{"formula": "otherwise H-saturated Si(001)(2×1)", "case": "reaction Si2H6(g) → SiH3* + SiH3* (dissociative adsorption; SiH3 goes to the Sb atom and SiH3 to the Si atom) at the two atoms of one dimer (bare Si and bare Sb), 2.36 nm² simulation cell", "xc": "r2SCAN+rVV10", "remark": "other bonds change too; the surface rearranged as it relaxed", "transition-state interatomic distance of the Si–Sb bond made in the reaction [Å]": 4.20, "R(Si-Si) in the transition-state geometry, new bond [Å]": 2.34, "TS bond length of the Si–Si bond that is cleaved [Å]": 2.50, "lower bound on the TS imaginary frequency [1/cm]": 167}